Calculated properties

When CdZnSe₂ (P3m1) (P = 4 GPa) is calculated with r2SCAN meta-GGA, the lowest optical phonon at the zone centre (negative if imaginary) is 34.53 cm⁻¹. We ran DFT (PBE) on TiPtPd2Si4 (Pm) (remark: doubtful: it relaxed to a cell whose proportions differ from the given one's by over 8%) and found that its lowest optical phonon at the zone centre (negative if imaginary) is 73.26 cm⁻¹. When a sheet of MoSeTe is calculated with DFT (PBEsol), the lowest optical phonon at the zone centre (negative if imaginary) is 136.5 cm⁻¹. We ran DFT (PBEsol) on Sn₂Ge₃Si₃ (P3m1) (P = 2 GPa) and found that its lowest optical phonon at the zone centre (negative if imaginary) is 34.71 cm⁻¹. When LaScAl₂O₆ (P-3m1) is calculated with SevenNet-0 (machine-learned potential), the lowest optical phonon at the zone centre (negative if imaginary) is 107.2 cm⁻¹. When Cd₂C (Fm-3m) is calculated with DFT (PBEsol), the lowest optical phonon at the zone centre (negative if imaginary) is 143.3 cm⁻¹. When zinc-blende SiGe (under +1.12% shear between [110] and [001]) is calculated with GFN1-xTB (tight binding), the lowest optical phonon at the zone centre (negative if imaginary) is 329.6 cm⁻¹. We ran SevenNet-0 (machine-learned potential) on copper aluminum oxide (P3m1) and found that its lowest optical phonon at the zone centre (negative if imaginary) is 39.52 cm⁻¹. We ran r2SCAN meta-GGA on PbFCl-type PbFI and found that its lowest optical phonon at the zone centre (negative if imaginary) is 35.98 cm⁻¹, its mean electronic relative permittivity is 5.137 and its long-wavelength refractive index (mean over directions) is 2.267. When Co₂GaAl (P4/mmm) (-0.8% (100) biaxial strain) is calculated with optB88-vdW, the lowest optical phonon at the zone centre (negative if imaginary) is 158.3 cm⁻¹. When CsVBr₃ (P6₃/mmc) (+4.5% (10-10) biaxial strain) is calculated with SevenNet-l3i5 (machine-learned potential) (remark: not the ground state), the lowest optical phonon at the zone centre (negative if imaginary) is 17.10 cm⁻¹. When a sheet of W2Se3S (+1% biaxial strain in its plane) is calculated with DFT (PBE), the lowest optical phonon at the zone centre (negative if imaginary) is 95.29 cm⁻¹. We ran PBE+D3(BJ) on gamma-GaSe (R3m) (-1.5% biaxial strain in the (0001) plane) and found that its lowest optical phonon at the zone centre (negative if imaginary) is 54.01 cm⁻¹. We ran PET-OMat-S (machine-learned potential) on hcp zinc (P6₃/mmc) (+1% [0001] uniaxial strain) and found that its lowest optical phonon at the zone centre (negative if imaginary) is 63.03 cm⁻¹. We ran MACE-MPA-0 (machine-learned potential) on MgSc₄P₄O (P-43m) and found that its lowest optical phonon at the zone centre (negative if imaginary) is -36.67 cm⁻¹. We ran DFT-LDA on In₄S₅Se (C2) (+0.5% [100] uniaxial strain) and found that its lowest optical phonon at the zone centre (negative if imaginary) is 59.14 cm⁻¹. We ran PBE+D3(BJ) on As₂Te₂Se (R3m) (fixed As₂Te₂S cell) and found that its lowest optical phonon at the zone centre (negative if imaginary) is 48.96 cm⁻¹. We ran DFT (PBE) on Al3PAsSb (P3m1) (at 8 GPa) and found that its lowest optical phonon at the zone centre (negative if imaginary) is 43.26 cm⁻¹. When zinc germanium nitride (R3m) is calculated with PBE+D3(BJ), the lowest optical phonon at the zone centre (negative if imaginary) is 118.5 cm⁻¹. We ran PET-OMat-S (machine-learned potential) on NiAgSe₂S₂ (P2/m) and found that its lowest optical phonon at the zone centre (negative if imaginary) is 42.36 cm⁻¹. When CaZrRh₆Si₄ (P6/mmm) is calculated with MACE-MPA-0 (machine-learned potential), the lowest optical phonon at the zone centre (negative if imaginary) is -127.2 cm⁻¹. We ran DFT (PBE) on Ga₂AlPAs₂ (I-4m2) and found that its lowest optical phonon at the zone centre (negative if imaginary) is 80.50 cm⁻¹. When Cu3Au-type MnPt₃ (P = 3 GPa) is calculated with DFT (PBE), the lowest optical phonon at the zone centre (negative if imaginary) is 119.5 cm⁻¹. We ran PET-OMAD-S (machine-learned potential) on NaCuTe (P4/nmm) and found that its lowest optical phonon at the zone centre (negative if imaginary) is -31.18 cm⁻¹. We ran GFN1-xTB (tight binding) on WMoS₂Se₂ (P3m1) and found that its lowest optical phonon at the zone centre (negative if imaginary) is 21.65 cm⁻¹. When Ge₂SiC (P-6m2) is calculated with GFN1-xTB (tight binding), the lowest optical phonon at the zone centre (negative if imaginary) is -196.8 cm⁻¹. When Mo₃Ir₃Ge₂Si (P-6) is calculated with PET-OMat-S (machine-learned potential), the lowest optical phonon at the zone centre (negative if imaginary) is 55.70 cm⁻¹. When MgZnO₂ (P3m1) (-2% (10-10) biaxial strain) is calculated with DFT (PBEsol), the lowest optical phonon at the zone centre (negative if imaginary) is 78.72 cm⁻¹, the mean electronic relative permittivity is 4.103 and the long-wavelength refractive index (mean over directions) is 2.026. We ran PET-OMat-S+D3(BJ) (machine-learned potential) on In₂SeS (R3m) and found that its lowest optical phonon at the zone centre (negative if imaginary) is 44.65 cm⁻¹. We ran DFT (PBEsol) on Ca2VN3 (C2/c) (+2.25% biaxial strain in the (001) plane) and found that its lowest optical phonon at the zone centre (negative if imaginary) is 77.68 cm⁻¹, its mean electronic relative permittivity is 7.003 and its long-wavelength refractive index (mean over directions) is 2.646. When tantalum pentoxide (Cmmm) is calculated with PET-MAD-S 1.6 (machine-learned potential), the lowest optical phonon at the zone centre (negative if imaginary) is -27.14 cm⁻¹. When Mo₂Se₃Te (P3m1) (-1% (0001) biaxial strain) is calculated with PBE+D3(BJ), the lowest optical phonon at the zone centre (negative if imaginary) is 31.22 cm⁻¹.